First-principles data

Calculations on Ge4SSe3 (Pm) (-1% biaxial strain in the (001) plane) with rev-vdW-DF2 yield an energy relative to the unstrained cell of 1.581 meV/atom and a mean in-plane stress, positive in tension of -1.044 GPa. Calculations on cubic SrTiO3 (under uniaxial strain of +1% in the [110] direction) with PET-MAD-S 1.6 (machine-learned potential) yield an energy relative to the unstrained cell of 1.031 meV/atom and a uniaxial stress, positive in tension of 2.757 GPa. With PBE, we obtain for InAl2GaO6 (R3, no. 146) ((0001)-plane biaxial strain: +3%) an energy relative to the unstrained cell of 23.74 meV/atom and a mean in-plane stress, positive in tension of 12.45 GPa. With PBEsol, we obtain for LaLuO3 (P3m1) (+1.5% uniaxial strain along [11-20], other dimensions held) (remark: doubtful) an energy relative to the unstrained cell of 1.957 meV/atom.